orthorhombic O4PbU(010) (Pbcm, orthorhombic), against: TiO2 by band alignment (HSE06, as a correction to r2SCAN+rVV10) → conduction-band discontinuity ΔEc with respect to rutile TiO2 (HSE06) 2.06 eV, HSE06 hole injection barrier from rutile TiO2 -2.39 eV, limiting carrier injection barrier from rutile TiO2 (HSE06) -2.39 eV
triclinic O4WZr(1-11) (P-1, triclinic), against: TiO2 by band alignment (HSE06, as a correction to r2SCAN+rVV10) → conduction-band discontinuity ΔEc with respect to rutile TiO2 (HSE06) 1.25 eV, HSE06 hole injection barrier from rutile TiO2 -3.10 eV, limiting carrier injection barrier from rutile TiO2 (HSE06) -3.10 eV